[r2SCAN+rVV10] Cl-terminated Si(100)-(2×1), one Cl per surface dimer atom, butanethiol adsorbed, surface cell area 1.18 nm²: change in the cell's dipole moment on adsorption (positive if its positive end points outward) = -0.01 e Å, zero-point correction to the adsorption energy = 0.02 eV, harmonic entropy of adsorption (250 °C, 1 bar) = -159 J/(mol K)
[RPBE-D3//r2SCAN+rVV10] NO adsorbed at the bare (0001) face of α-Al2O3, non-dissociative adsorption, θ = 0.73 nm⁻² (remark: not checked against measurements): adsorption energy (negative if bound) = -0.55 eV
[r2SCAN+rVV10] one sodium atom on free-standing monolayer 1H-WS2 with a vacancy of one tungsten and all its six sulfur neighbours, at the preferred binding site: distance from the sheet's mid-plane = 1.51 Å, Bader charge of Na = 0.85 e, Hirshfeld moment of Na = 0.06 μB, net spin moment = 5 μB, shortest Na-W distance = 3.45 Å
[PBEsol] OH-terminated α-cristobalite SiO2(101) with 4.9 single Si-OH groups per nm², band of the O-H stretch of hydrogen-bonded OH bonded to Hf and Si (one mode per cell) at the reacting site before the step O-HfCl3* + NH3 → O-HfCl2(NH2)* + HCl (earlier: HfCl4 binds at O-H and loses Cl as HCl), 1.6 nm² surface cell: mean length of the stretching bonds = 0.998 Å
[optB88-vdW on rev-vdW-DF2 geometries] β-Si3N4(0001) with 6.0 OH and 6.0 NH per nm², ordered monolayer of the silanetriol C12H28O3Si (O-H* + R-Si(OH)3 → O-Si(OH)2R* + H2O, R = dodecyl) (remark: this kind of calculation missed its lab check; the silanes aren't cross-linked): packing density with the lowest energy per molecule (out of 2 and 4) = 2.00 molecules/nm²
[HSE06 on r2SCAN geometries] a-InGaZnO4 (cooling rate 270 K/ps), O atom (neighbours Ga at 1.78 Å (which has 4 O), Ga at 1.79 Å (4 O); 3.39 Å from the defect) at interstitial H (charge -1; as H on metal; nearest metals Zn at 1.6 Å, Zn at 1.8 Å, In at 2.7 Å, Zn at 3.2 Å and Zn at 3.6 Å) (remark: such values missed their lab check; a learned potential made the glass; the structure isn't a minimum in HSE06; usually not the lowest form at this charge): quadrupole coupling C_Q of ¹⁷O = -5.92 MHz, field-gradient asymmetry η = 0.47
[PBEsol + Boltzmann transport] hcp Pb [P63/mmc] (remark: the phonons aren't converged; the lattice has imaginary phonons at 295 K in one or more functionals; the mean free path is too short for Boltzmann transport to be reliable): phonon-limited resistivity at 673 K (along a) = 35.5 μΩ cm, phonon-limited resistivity at 673 K (along c) = 30.5 μΩ cm, phonon-limited resistivity at 673 K (averaged over directions) = 33.7 μΩ cm
[r2SCAN+rVV10//rev-vdW-DF2] the reaction Ti(HBr)(NH)* → Ti(NH)* + HBr* on N/Ti-terminated TiN(100) (remark: the same calculation in rev-vdW-DF2 missed its lab check; freeing the products takes more than this barrier; a reactant or product has no intact minimum): activation barrier from the adsorbed reactant = 0.43 eV
[RPBE//rev-vdW-DF2] CoCl2 on the mixed cobalt/silicon-terminated CoSi2 (110) surface (remark: the same calculation in rev-vdW-DF2 missed its lab check): adsorption energy (negative if bound) = -2.27 eV, formation energy (against Co(s), HCl(g) and H2(g)) = -1.35 eV
[HSE06] scandium and tantalum co-doped HfO2, monoclinic P21/c polymorph, 6.25% and 6.25% of cation sites respectively, zero external stress, random alloy modelled by one Hf28Sc2Ta2O64 SQS (remark: not checked against measurements): calculated band gap (counting any defect levels) = 5.3 eV
[RPBE] isolated Ir adatom on W(110) with a 0.5 ML (2×1) overlayer of O occupying threefold hollow sites (remark: the same calculation in r2SCAN+rVV10 missed its lab check on metal adatoms): adsorption energy from the free atom (negative if bound) = -5.932 eV
[r2SCAN+rVV10] one lead atom on free-standing monolayer 1H-WS2 with a vacancy of one tungsten and three of its sulfur neighbours (cut from the upper face) (remark: this method missed its lab check): binding energy (at its deepest site, against the free atom, positive if bound) = 3.21 eV, energy relative to the free atom (at the transition state for passing through) = -1.31 eV, energy relative to bulk Pb (at its deepest site) = -0.11 eV, energy relative to bulk Pb (at the transition state for passing through) = 1.79 eV, energy relative to an adatom on the pristine sheet (at its deepest site) = -2.26 eV, energy relative to an adatom on the pristine sheet (at the transition state for passing through) = -0.37 eV
[B2GP-PLYP-D3(BJ)//ωB97X-D3(BJ)] gas-phase ion-pair formation e⁻ + n-C3F7OCH3 → CH3OCF2CFCF3⁺ (rearranged) + F⁻ + e⁻, parent molecule: heptafluoropropyl methyl ether (remark: not checked against measurements): thermochemical threshold energy at 0 K = 9.11 eV
[RPBE] lithium aluminide [#227], Li_i (remark: the same calculation in r2SCAN missed its lab check on diffusion in compounds): migration barrier = 0.11 eV
[optB86b-vdW on r2SCAN geometries] tungsten disilicide [#139], diffusion of interstitial Sn (remark: not checked against measurements; a lower, disordered structure isn't counted): migration barrier (within the (001) plane) = 2.24 eV, upper bound on the migration barrier (in all three dimensions) = 3.47 eV
[detailed balance with unit sticking on rev-vdW-DF2] H2 on Si-terminated tetragonal MoSi2(112) (remark: this method missed its lab check on binding energies): log10 of the desorption rate constant in s⁻¹ (200 °C) = 11.5, log10 of the desorption rate constant in s⁻¹ (300 °C) = 11.4, log10 of the desorption rate constant in s⁻¹ (400 °C) = 11.4
[r2SCAN on r2SCAN+rVV10 geometries] clean (001) face of TiSi2 in the C54 structure, F atom (bonded to Si of the surface) of reacted NF3 (split into N (on Si and Ti), F (on Si) and 2 × F (on Ti)), areal coverage of 0.64 per square nanometer (remark: the thin slab distorts; the surface is metastable, as it has a lower form; other products may be lower): Bader charge of F (ground state) = -0.85 e, Bader charge of F (with the core hole, counting its charge) = -0.06 e, adsorbate's gain of Bader electrons with the core hole (which overstates the charge transfer) = 0.31
[PW6B95-D3(BJ)//ωB97X-D3(BJ)] gas-phase silylation SiH(N(CH3)2)3 + SiH4 → CH3N(CH3)SiH(SiH3)N(CH3)CH3 + HN(CH3)2 (remark: not checked against measurements): reaction enthalpy at 298 K = 76.7 kJ/mol
[PBEsol] rock-salt MgO supercell with 1 of its 16 Mg atoms replaced by Be, (001) epilayer with 0% biaxial strain, sp. gr. R3m, pseudocubic a ≤ b (remark: not checked against measurements; includes local shifts around the defects): mean polar displacement of Mg along a = 0.017 Å, mean polar displacement of Mg along b = 0.017 Å, mean polar displacement of Mg along c = 0.017 Å, ionic polarization from formal charges = 11.0 μC/cm²
[HSE06] zinc-blende gallium arsenide, W_i, chemical potentials referenced to the elemental phases (remark: a lower state may be missing; a hybrid suits this metal reservoir poorly; not checked against measurements): formation energy with Fermi level in mid gap = 4.97 eV, most stable charge with Fermi level in mid gap = 1 e, formation energy with Fermi level at valence band top (charge +3) = 3.81 eV, formation energy with Fermi level at valence band top (charge +2) = 3.84 eV, formation energy with Fermi level at valence band top (charge +1) = 4.30 eV, formation energy with Fermi level at valence band top (charge 0) = 5.20 eV
[r2SCAN] ruthenium [#194], Al substituting for Ru at the unstable stacking fault for 1/3[1-100] slip on (0001) (remark: not checked against measurements; the reference site may not be converged): segregation energy (on the site nearest the fault plane, negative if bound) = -0.515 eV, change in the fault energy per 1% of sites (estimated for a dilute random solution) = -18.4 mJ/m²
[r2SCAN+rVV10//rev-vdW-DF2] CH3CCHCCH adsorbed on Sc/Si-terminated ScSi(010) (axes c < a < b) (remark: the same calculation in rev-vdW-DF2 missed its lab check): formation energy (against CH4(g) and H2(g)) = 5.96 eV
[PBE0-D3(BJ) on r2SCAN+rVV10 geometries] borophosphosilicate glass with three B and two P to 14 Si (modelled as Si28B6P4O75), one H2 molecule, at one cell's bottleneck, in a ring of 7 Si, 1 B, 3 P and 11 O atoms, centred 2.42 Å from the nearest atom of the undisturbed glass, closest contact H to O 2.25 Å (remark: not checked against measurements; the glass is a bond-switching model): barrier to permeation (highest point of the easiest path through the glass, relative to the free gas) = 0.10 eV, barrier to diffusion (highest point of the easiest path through the glass, relative to the lowest site) = 0.26 eV
[scalar-relativistic r2SCAN] Li–Zr pair (neutral atoms, isolated), best candidate found for the electronic ground state: highest occupied orbital energy (0.1 Å apart) = -4.26 eV, highest occupied orbital energy (0.125 Å apart) = -4.25 eV, highest occupied orbital energy (0.15 Å apart) = -4.27 eV, highest occupied orbital energy (0.2 Å apart) = -4.35 eV, highest occupied orbital energy (0.25 Å apart) = -4.43 eV, highest occupied orbital energy (0.3 Å apart) = -4.16 eV
[RPBE//r2SCAN+rVV10] chlorine-modified Y2O3(111) (bixbyite, bare starting surface, 3.1 substitutions/nm², each replacing one O with 2 Cl), removal of one surface atom as YCl3(g), 1.94 nm² supercell (remark: not checked against measurements; a rebuilt layer, which a real surface needn't reach; an upper bound): removal energy (at the easiest site found, with any ligands taken from the surface) = 4.43 eV
[PW6B95-D3(BJ)//ωB97X-D3(BJ)] reactant complex of the gas-phase abstraction Co(tmeda)Cl2 + CH3 → Co(tmeda)Cl + CH3Cl, triplet; tmeda: tetramethylethylenediamine (remark: not checked against measurements; spin-contaminated): enthalpy at 298 K relative to the separated reactants = -52.2 kJ/mol
[HSE06+rVV10 on r2SCAN+rVV10 geometries] one Ru atom on free-standing pristine monolayer h-BN, at 4% biaxial tension (remark: not checked against measurements): barrier to pass through the sheet from where it lands = 4.78 eV
[r2SCAN+rVV10] wurtzite AlN with 8.33% Be and 8.33% Hf on the cation sublattice, zero external stress, random alloy modelled by one Al40Be4Hf4N48 SQS: volume per cation site = 21.02 Å³, c/a ratio = 1.579, mean internal parameter u = 0.3859
[r2SCAN+rVV10 + transition-state theory with a kT/h prefactor] intact Hf–O bond near the amorphous HfO2/amorphous In2O3 interface, 2.0 Å into the amorphous HfO2 from interface 1, total charge 0, reaction: Hf-O + H2O → Hf-OH + H-O (remark: one path at one site in one model; the bonds that change differ from those named; may include a change elsewhere in the stack; not checked against measurements): log10 of the zero-point-corrected forward rate per second (at 125 °C) = -3.6, log10 of the zero-point-corrected forward rate per second (at 400 °C) = 3.4, log10 of the zero-point-corrected reverse rate per second (at 125 °C) = -4.6, log10 of the zero-point-corrected reverse rate per second (at 400 °C) = 2.8
[rev-vdW-DF2] the reaction C2H2* → 2 CH* on Co(0001) (remark: this method missed its lab check): activation barrier from the adsorbed reactant = 1.21 eV, energy of the transition state relative to the gas-phase reactant = -1.73 eV
[r2SCAN+rVV10] wurtzite AlN with 16.7% Mg and 16.7% Hf on the cation sublattice, σ = 0, Al32Mg8Hf8N48 SQS (one configuration), homogeneous P reversal, wurtzite → h-BN-like → inverted wurtzite: volume per cation site (at the transition state) = 21.77 Å³, c/a ratio (at the transition state) = 1.300, calculated band gap (at the transition state) = 1.6 eV
[optB88-vdW//rev-vdW-DF2] CCHCHC(CH)CHC* + O* → CCHCHC(C)CHC* + OH* on Rh(111) (remark: not checked against measurements): reaction energy (each species adsorbed separately) = 0.10 eV